| Crystal | Symmetry | System | Theory | Volume [Å³ per atom] |
|---|---|---|---|---|
| YLu2TaO7 | Cmcm | +1.5% biaxial strain in the (001) plane | SevenNet-0 (machine-learned potential) | 13 |
| ordered K0.25Rb0.75LiTe | Fmm2 | - | DFT-HSE06 | 32 |